First-principles data

When In2B3N3P2 (space group Cm) (at 5 GPa) is calculated with DFT (PBE), the harmonic average of the effective mass of holes over crystal directions is 0.604 m_e.
When Ba2TiSnO6 (space group P4/mmm, tetragonal) (biaxial ε_∥ = -0.8%, (100) plane) is calculated with DFT (PBE) (remark: doubtful), the harmonic average of the effective mass of holes over crystal directions is 1.198 m_e.
When SrPbHfTiO6 (space group Pmm2) (-2.4% uniaxial strain along [100]) is calculated with DFT (PBEsol), the harmonic average of the effective mass of holes over crystal directions is 0.519 m_e, the strain energy is 5.498 meV/atom and the uniaxial stress (+ tensile, − compressive) is -5.446 GPa.
We ran DFT (PBE) on TaNbO5 (space group Pm) (-0.75% uniaxial strain along [001]) (remark: doubtful) and found that its harmonic average of the effective mass of holes over crystal directions is 2.119 m_e.
When CdInGaSe4 (space group I-4, tetragonal) ((110) in-plane biaxial strain of -4.5%, no out-of-plane cell relaxation) is calculated with GLLB-SC, the harmonic average of the effective mass of holes over crystal directions is 0.294 m_e.
We ran PBE+D3(BJ) on Zn10SSe8Te (space group Cm, monoclinic) (biaxial ε_∥ = -1%, (001) plane) (remark: doubtful) and found that its harmonic average of the effective mass of holes over crystal directions is 0.323 m_e.
We ran DFT (PBE) on STAS (Sr3Al3Si2TaO14) (remark: doubtful) and found that its harmonic average of the effective mass of holes over crystal directions is 2.815 m_e.
We ran DFT (PBE) on ScYO3 (space group C2/m, monoclinic) (remark: doubtful) and found that its harmonic average of the effective mass of holes over crystal directions is 1.319 m_e.
We ran DFT-LDA on Pb3SnTi2O9 (space group Cm, monoclinic) (uniaxial [010] strain of -0.5%) (remark: doubtful: the cell may not be fully relaxed) and found that its harmonic average of the effective mass of holes over crystal directions is 0.576 m_e, its strain energy is 0.232 meV/atom and its uniaxial stress (+ tensile, − compressive) is -1.171 GPa.
When TlPbI3 (space group Pm-3m) is calculated with DFT (PBE), the harmonic average of the effective mass of holes over crystal directions is 0.141 m_e.
When Ga3AlP3As (space group R3m, rhombohedral) is calculated with PW91, the harmonic average of the effective mass of holes over crystal directions is 0.232 m_e.
We ran DFT (PBEsol) on Si3CO8 (space group C2, monoclinic) (biaxial ε_∥ = -1.5%, (001) plane) and found that its harmonic average of the effective mass of holes over crystal directions is 2.186 m_e, its strain energy is 1.701 meV/atom and its mean in-plane stress σ_∥ (positive = tensile) is -1.586 GPa.
We ran DFT (PBEsol) on Ba2YTaF12 (space group C222, orthorhombic) (+2% [010] uniaxial strain, lateral dimensions fixed) (remark: doubtful: the differences between the cells may be largely numerical noise or rounding) and found that its harmonic average of the effective mass of holes over crystal directions is 5.774 m_e.
We ran r2SCAN+D3(BJ)-ATM on Sr2TiSnO6 (space group Pmm2) (at 7.5 GPa) (remark: doubtful) and found that its harmonic average of the effective mass of holes over crystal directions is 1.116 m_e.
When Na2GeO3 (space group Cmc21) is calculated with DFT-LDA, the harmonic average of the effective mass of holes over crystal directions is 2.932 m_e.
We ran DFT (PBE) on CuP2 (space group P21/c, monoclinic) ([010]–[001] shear strain: +1.5%) (remark: doubtful) and found that its harmonic average of the effective mass of holes over crystal directions is 0.413 m_e.
When Sc2AlGaN4 (space group P3m1, trigonal) is calculated with DFT (PBEsol), the harmonic average of the effective mass of holes over crystal directions is 4.195 m_e.
We ran PBE+D3(BJ) on In4Se3S (space group P3m1) and found that its harmonic average of the effective mass of holes over crystal directions is 0.142 m_e, its VRH shear modulus G is 15.28 GPa, its aggregate Young's modulus Y (VRH) is 38.69 GPa, its second-order elastic constant C11 is 65.21 GPa and its second-order elastic constant C12 is 22.79 GPa.
We ran DFT (PBEsol) on MgZn5O6 (space group C222, orthorhombic) (+3% [001] uniaxial strain, lateral dimensions fixed) and found that its harmonic average of the effective mass of holes over crystal directions is 0.490 m_e, its strain energy is 5.074 meV/atom and its uniaxial stress (+ tensile, − compressive) is 4.868 GPa.
We ran rVV10 on Al3B4N7 (space group Cm) (at 8 GPa) (remark: doubtful: the cell isn't fully relaxed) and found that its harmonic average of the effective mass of holes over crystal directions is 1.141 m_e.
We ran DFT (PBE) on Mg2GeSiN4 (space group Pc) and found that its harmonic average of the effective mass of holes over crystal directions is 1.633 m_e.
When SrCaZr2O6 (space group Imm2, orthorhombic) is calculated with DFT (PBE) (remark: doubtful), the harmonic average of the effective mass of holes over crystal directions is 2.257 m_e.
When CsCuCl2 (space group Cmcm, orthorhombic) is calculated with DFT (PBEsol) (remark: doubtful), the harmonic average of the effective mass of holes over crystal directions is 2.301 m_e.
We ran RPBE on NaSnP (space group P63mc, hexagonal) (biaxial ε_∥ = +2%, (10-10) plane) and found that its harmonic average of the effective mass of holes over crystal directions is 0.474 m_e, its strain energy is 4.025 meV/atom and its mean in-plane stress σ_∥ (positive = tensile) is 1.076 GPa.
We ran GLLB-SC on GeC3O8 (space group C2, monoclinic) (biaxial ε_∥ = +3%, (001) plane) and found that its harmonic average of the effective mass of holes over crystal directions is 2.342 m_e.
When Tl3BrI2 (space group P4/mmm) is calculated with DFT-LDA (remark: doubtful), the harmonic average of the effective mass of holes over crystal directions is 0.280 m_e.
When Sc2GaAlO6 (space group Cm) is calculated with SCAN (remark: doubtful), the harmonic average of the effective mass of holes over crystal directions is 1.786 m_e.
When Ge3SiO8 (space group Cmmm, orthorhombic) is calculated with r2SCAN meta-GGA, the harmonic average of the effective mass of holes over crystal directions is 1.288 m_e.
We ran DFT (PBE) on Ba2SrTi3O9 (space group P-3m1) (-2% uniaxial strain along [11-20]) (remark: doubtful) and found that its harmonic average of the effective mass of holes over crystal directions is 1.167 m_e.
When HfZr3O8 (space group P-42m, tetragonal) (biaxial ε_∥ = -2%, (110) plane) is calculated with DFT (PBE) (remark: doubtful), the harmonic average of the effective mass of holes over crystal directions is 1.361 m_e.
We ran vdW-DF-cx on Mg3Zn2Se5 (space group I4/mmm) (at 20 GPa) and found that its harmonic average of the effective mass of holes over crystal directions is 0.388 m_e.
When ZnSnN2 (space group R-3m, rhombohedral) (at the lattice parameters of ZnGeN2) is calculated with r2SCAN meta-GGA (remark: doubtful), the harmonic average of the effective mass of holes over crystal directions is 0.453 m_e.